Computed values

Crystal	Case	Method	Remark	Log10 of the uptake rate on TiN(100) over that on SiO2 (150 °C)	Log10 of the uptake rate on TiN(100) over that on SiO2 (250 °C)	Log10 of the uptake rate on TiN(100) over that on SiO2 (350 °C)
bare TiN(100) versus amorphous SiO2 with 4.1 OH per nm²	initial uptake of W(CO)6 after the inhibitor butanethiol (100 Pa; a full layer wherever it stays), precursor at 10 Pa	transition-state theory on rev-vdW-DF2//r²SCAN+rVV10 (no better than guessing on published processes)	this method missed its lab check on sticking probabilities; first steps on ideal surfaces, not a film's selectivity; one patch of a glass that a learned potential made; the slab has a lower form; this approach missed its lab check on selectivity; uptake on TiN(100) may be too low	-53.9	-43.9	-37.1